We ran DD-RSH-CAM on a Ru<sub>Al</sub> center in AlSb (remark: a charge may not be stable) and found that its zero-phonon line for hole capture in charge state -1 is 0.99 eV, its reorganization energy for hole capture by the q = -1 defect is 0.18 eV, its average phonon energy for hole capture in charge state -1 is 25 meV, its lower bound on the Huang–Rhys factor S for hole capture in charge state -1 is 7.2, its classical hole capture barrier from the configuration coordinate diagram (initial charge -1) is 0.89 eV and its luminescence band maximum for radiative capture of a hole by the defect with charge -1 is 0.81 eV. We ran HISS + transition-state theory with a kT/h prefactor on an As dangling bond (back-bonded to two Ga and one Al) near the Al<sub>2</sub>O<sub>3</sub>/As-terminated GaAs(001) interface (1.0 Å into the GaAs from interface 2, the lower As-terminated (001) face of GaAs against Al2O3, total charge 0, reaction: As-H → bare As + H in a nearby bond) (remark: one path at one site in one model; the bonds that change differ from those named; the products have a lower arrangement; not checked against measurements) and found that its log10(k<sub>rev</sub>/s⁻¹) with zero-point energy correction at 125 °C is 5.9 and its log10(k<sub>rev</sub>/s⁻¹) with zero-point energy correction at 400 °C is 9.0. We ran HSE06 on r²SCAN geometries on Si (Fd-3m) with Te on 3.12% of the Si sites (1.5×10²¹ cm⁻³) (periodic array of neutral dopants, at the undoped r2SCAN lattice, no spin-orbit coupling) (remark: not checked against measurements) and found that its E<sub>F</sub> − E<sub>C</sub> (undoped host with the same number of electrons in jellium) is 0.551 eV. We ran LAK on r²SCAN geometries on a Zn atom (bonded to 4 O and 1 H; to 4 O without the defect; 1.86 Å from the defect) at interstitial H (charge -1; as H on metal; nearest metals In at 1.8 Å, Zn at 1.9 Å, Zn at 1.9 Å, Zn at 2.3 Å and Ga at 3.2 Å) in amorphous multicomponent oxide with In, Ga and Zn cations in a mole ratio of 2:1:1 (remark: such values missed their lab check; a learned potential made the glass; usually not the lowest form at this charge) and found that its ⁶⁷Zn quadrupole coupling constant (C_Q) is -14.3 MHz. When gaseous Co(MeCp)2 (name: bis(methylcyclopentadienyl)cobalt) is calculated with B2GP-PLYP-D3(BJ)//ωB97X-D3(BJ) (remark: the double hybrid and the other functionals disagree), the vertical ionization potential is 4.45 eV. We ran HSE06 on an As atom (bonded to 4 Ga at 2.38 to 2.44 Å; 2.2 Å into the GaAs from the interface) in a stack of HfO<sub>2</sub> on gallium-terminated (001) GaAs (remark: one small model of the interface) and found that its ground-state IAO charge of As is -0.15 e. When the aqueous cleavage of the Si-Ge bond of SiH2(OH)-GeH3 (a cluster model of SiGe) by HF (3 further explicit waters, etchant at 1 mol/L, associative path) is calculated with LC-ωPBE-D3(BJ)/SMD//B3LYP-D4 (remark: this method missed its lab check; in ωB97M-V/SMD it lies below a neighboring minimum, so is no barrier from that side), the Gibbs activation energy ΔG‡ of TS1 measured from the separate reactants (2 H transfers with formation of the Si-F bond, 25 °C) is 53.0 kJ/mol and the Gibbs free energy change at 25 °C from the separated reactants to the third transition state (2 H transfers) is 65.3 kJ/mol. We ran PBE0-D3(BJ)//ωB97X-D3(BJ) on the gas-phase dissociative electron attachment e⁻ + SnCl2(OMe) → SnCl(OMe)⁻ + Cl (remark: not checked against measurements) and found that its 0 K thermochemical limit for the reaction is 0.76 eV. We ran PBE0-D3(BJ) on r²SCAN+rVV10 geometries on one He atom in glassy Nb<sub>2</sub>O<sub>5</sub> (at the bottleneck of one simulation cell, within a ring of 5 Nb and 5 O, centered 2.15 Å from the nearest atom of the unperturbed glass, shortest contact He···O 2.26 Å) (remark: not checked against measurements; a learned potential made the glass) and found that its permeation activation energy E<sub>P</sub> (maximum along the most favorable pathway through the glass, measured from the free gas) is 0.35 eV and its overall diffusion barrier along the optimal minimum-energy path (MEP) through the glass, referenced to the lowest-energy site is 0.37 eV. When lone Li atom on a substrate-free pristine 1H-MoTe<sub>2</sub> single layer is calculated with rev-vdW-DF2 on r²SCAN+rVV10 geometries (remark: the same calculation in r2SCAN+rVV10 missed its lab check), the binding energy at the most stable site, relative to the free atom (positive = bound) is 1.33 eV and the energy of the transition state for crossing the sheet, with the free atom as zero is 0.16 eV. When [MoO<sub>2</sub>(O<sub>2</sub>)(H<sub>2</sub>O)<sub>2</sub>] dissolved in water (roughly trigonal prismatic, singlet, ligand bound by 2 O; ligand, in any protonation state: peroxide) is calculated with B3LYP-D4/C-PCM with no outer waters, the bond distance R(Mo–O) to the ligand is 1.951 Å, the bond distance between molybdenum and the oxo oxygen is 1.717 Å and the Mo–O<sub>w</sub> bond distance is 2.213 Å. We ran HISS on the molecular O<sub>2</sub> interstitial defect in low-density a-InGaZnO<sub>4</sub> (5.53 g/cc) (average over sites adjacent to voids) (remark: a learned potential made the glass; not checked against measurements, and a related check on crystals missed) and found that its (0/2-) level's depth below the conduction band minimum is 0.72 eV, its (0/-) level's depth below the conduction band minimum is 0.88 eV and its (-/2-) level's depth below the conduction band minimum is 0.56 eV. When a free-standing (001) slab of monoclinic (P21/c) ZrO<sub>2</sub> with 4 cation layers (without adsorbed species) is calculated with HSE06 on r²SCAN+rVV10 geometries (remark: not checked against measurements; the k-mesh can miss a band edge), the ionisation potential averaged over the two faces is 8.05 eV, the χ (mean of both faces) is 3.00 eV and the calculated E<sub>g</sub> (counting any surface states) is 5.05 eV. We ran rev-vdW-DF2//r²SCAN+rVV10 on the etch step (*N)3Si(NH2) + HF(g) → (*N)3SiF + NH3(g) (HF replacing NH2) on amorphous Si3N4 with 4.3 NH2 and 4.3 NH per nm² (at the Si that starts bonded to N at 1.72, N at 1.75, N at 1.77 and N at 1.77 Å, whose 1.72 Å bond breaks, 1.16 nm² cell) (remark: r2SCAN+rVV10 missed its lab check on barriers; its edge-sharing tetrahedra may be unusually reactive; one patch of a glass that a learned potential made; one site of one small amorphous model; the surface is metastable, as it has a lower form) and found that its E<sub>a</sub> (from the adsorbed state) is 0.97 eV, its ΔE‡ measured from the separated reactants is 0.00 eV and its energy barrier for the back reaction from the adsorbed product complex is 1.33 eV. We ran HSE06 on wz-GaN:Zn,Ti with 16.7% Zn and 16.7% Ti as percentages of all cation sites (stress-free, Ga<sub>32</sub>Zn<sub>8</sub>Ti<sub>8</sub>N<sub>48</sub> SQS supercell, one configuration, monodomain) (remark: not checked against measurements) and found that its piezoelectric coefficient e<sub>33</sub> is 0.88 C m⁻², its piezoelectric coefficient e<sub>31</sub> is -0.37 C m⁻², its piezoelectric coefficient e<sub>15</sub> is -0.19 C m⁻² and its piezoelectric modulus e<sub>31</sub>,f of a laterally clamped film is -0.67 C m⁻². We ran rev-vdW-DF2 on NH<sub>3</sub>(ads) → NH<sub>2</sub>(ads) + H(ads) on Ru(0001) at an O precoverage of 11.8 nm⁻² (slab cell with a surface area of 1.02 nm²) (remark: not checked against measurements) and found that its ΔE<sub>rxn</sub> (species adsorbed separately) is 1.33 eV. When a C atom (in C4H12NSi; bonded to 3 H and C; one of 2 alike) of reacted SiH2(NEt2)2 (split into C4H12NSi (on O) and C4H10N (on Si)) on dehydrated a-SiO<sub>2</sub> surface carrying free OH groups (1.4 per nm²) alongside strained, exposed Si atoms (at a coverage of 0.69/nm²) is calculated with r²SCAN+rVV10 (remark: one small patch, and a learned potential made the glass; the surface is metastable, as it has a lower form; other products may be lower), the C–H bond length is 1.09 Å, the d(C–C) is 1.52 Å and the height above the topmost non-hydrogen atom of the adsorbate-free surface is 1.9 Å. We ran ωB97M-V//ωB97X-D3(BJ) on the gas-phase dissociation Se(vinyl)Cl⁺ → Se(vinyl) + Cl⁺ (remark: not checked against measurements) and found that its dissociation energy D_0 is 6.96 eV. When perovskite SrSnO3 ((001) film at -1% biaxial strain, space group P21/m) is calculated with PBEsol (remark: not checked against measurements), the strain energy E<sub>strain</sub> relative to the zero-stress cell is 10.8 meV per formula unit and the mean in-plane stress σ<sub>∥</sub> (tension positive) is -2.7 GPa. We ran r²SCAN+rVV10//rev-vdW-DF2 on SiHI<sub>3</sub> adsorbed on Ru/Si-terminated CsCl-type RuSi(110) (remark: the same calculation in rev-vdW-DF2 missed its lab check on binding energies) and found that its harmonic ΔG<sub>ads</sub> at 200 °C, 10 Pa is 0.11 eV, its harmonic ΔG<sub>ads</sub> at 300 °C, 10 Pa is 0.39 eV and its harmonic ΔG<sub>ads</sub> at 400 °C, 10 Pa is 0.65 eV. We ran r²SCAN ΔSCF on r²SCAN+rVV10 geometries on a C atom (in CH3O; bonded to 3 H and O) of reacted SiMe3(OMe) (split into C3H9Si (on O) and CH3O (on Hf)) on hydroxylated monoclinic HfO2(-111), with 2.3 terminal OH and 2.3 bridging OH per nm² (coverage 0.76 per nm²) (remark: its lab check passed, but had no case like this; other products may be lower) and found that its C 1s XPS binding energy referred to the vacuum level of the surface before adsorption and calibrated to a single measured peak is 291.19 eV. We ran r²SCAN+rVV10 on one Rh adatom on Si(111):Cl (one Cl on each surface Si) (remark: this method missed its lab check on metal adatoms; the adatom is metastable, as it's lower once it enters or rearranges the surface; it lies within the top layers, so is no ordinary adatom; may depend on the cell and k-mesh) and found that its E<sub>ads</sub> (vs. isolated atom, negative = bound) is -4.731 eV. When a Fe<sub>Ti</sub> center in rutile (TiO<sub>2</sub>) (charge -2, spin 2, about D2h symmetry) is calculated with HSE06, the spin population summed over all Fe atoms is 3.70 electrons, the spin population summed over all O atoms is 0.22 electrons and the spin population summed over all Ti atoms is 0.08 electrons. When BHF* → BF* + H* on Mo(110) is calculated with RPBE//rev-vdW-DF2, the activation energy from the adsorbed reactant is 0.07 eV.